DFT results

Formula	Space group	System	Functional	Density of states within about 0.2 eV of the Fermi energy [states/eV per atom]
HfPdSi2(010) surface	Pmc21	thickness t = 13.9 Å	DFT (LDA)	0.625
Pt3Au2Cu4	C2/m	-	DFT (PBEsol)	0.422